When GaInN<sub>2</sub> (space group P-4m2) is calculated with DFT (PBE), the crystal density is 6.388 g/cc, the average nearest-neighbor distance is 2.040 angstrom, the lattice constant a is 3.378 angstrom, the cell parameter along the c axis is 4.841 angstrom and the avg. NN distance at the In site (4 neighbors) is 2.164 angstrom.
We ran DFT (PBEsol) on RuIr (space group P4/mmm) (+0.75% [001]/[110] shear strain) (remark: without LO-TO splitting) and found that its highest-frequency Γ mode without LO–TO splitting is 181 1/cm.
We ran DFT (PBE) on CuGaSe<sub>2</sub> (copper gallium selenide) (space group P6<sub>3</sub>/mmc) (+3% biaxial strain in (0001), no Poisson relaxation) (remark: doubtful) and found that its near-Fermi-level density of states (DOS, window half-width ≈ 0.2 eV) is 0.038 states/eV per atom.
When low quartz (silicon dioxide) (+2% biaxial strain parallel to (0001)) is calculated with BKS (force field), the lowest zone-center optical phonon frequency (negative if imaginary) is 158.5 1/cm.